At the vdW-DF-C09 level, substitutional Ge on the Si site in orthorhombic Ba3SiI2 (Fddd) (1 in 4) shows a calculated widest gap in the density of states around E_F of 0.561 eV and a calculated energy gap between occupied and unoccupied states of 0.561 eV.
At the optB86b-vdW level, V substituting for Ca in Ca2SnO4 (Pbam) (1 in 8) shows a calculated widest gap in the density of states around E_F of 2.674 eV and a calculated energy gap between occupied and unoccupied states of 0.000 eV. Experimentally, undoped Ca2SnO4 (Pbam) has a band gap of 5.05 eV.
According to HISS, substitutional Cl on the O site (site 1 of 2) in rhombohedral SnMn2MgO6 (R3) (1 in 24) has a calculated widest gap in the density of states around E_F of 2.109 eV, a calculated energy gap between occupied and unoccupied states of 2.109 eV, a total spin moment per cell of 33 μ_B and a max. atomic spin moment m_s of 4.361 μ_B.
According to evGW@r2SCAN, trigonal Nb2Na2Se3S (P3m1) has a calculated widest gap in the density of states around E_F of 0.995 eV and a calculated energy gap between occupied and unoccupied states of 0.995 eV.
At the HSE06 level, In7P2As2Sb3 (I-4m2) shows a calculated widest gap in the density of states around E_F of 0.261 eV and a calculated energy gap between occupied and unoccupied states of 0.261 eV.
At the M06-2X level, a neutral H interstitial in monoclinic copper(I) chromite (CuCrO2) (C2/m) (32-atom cell) (remark: doubtful) shows a calculated widest gap in the density of states around E_F of 4.719 eV. When undoped CuCrO2 (R-3m) is measured, the band gap is 3.2 eV.
According to CAM-B3LYP, a neutral As-site vacancy in tetragonal Al2InNAs2 (I-4m2) (30-atom cell) has a calculated widest gap in the density of states around E_F of 2.837 eV, a calculated energy gap between occupied and unoccupied states of 2.837 eV, a total spin moment per cell of 1 μ_B and a max. atomic spin moment m_s of 0.050 μ_B.
According to MS-PBEl, a neutral H interstitial in rhombohedral MnHgF6 (R-3) (32-atom cell) has a calculated widest gap in the density of states around E_F of 1.242 eV and a calculated energy gap between occupied and unoccupied states of 0.787 eV.